Computed values

crystal & symmetry & system & theory & mean distance to the nearest neighbour [Å] & mean distance from the Co site to its first shell of neighbours [Å] \\
\hline
monoclinic Co$_2$Pd$_4$Ge$_2$Si & Pm, monoclinic & using the Pt$_2$Pd$_4$Ge$_2$Si cell parameters & GGA-PBE & 2.441 & 2.794 \\